| compound | symmetry | theory | result |
|---|---|---|---|
| TiTaCN | R3̄m, #166 | r2SCAN | volume 10.4 Å³ per atom |
| NaInS | P4/nmm | r2SCAN | volume 24.7 Å³ per atom |
| LaTeF | P6₃/mmc, #194 | HSE06 | computed band gap 1.63 eV |
| ScSbTe | P4/nmm, #129 | r2SCAN+rVV10 | magnetic moment 0.00 μB per atom |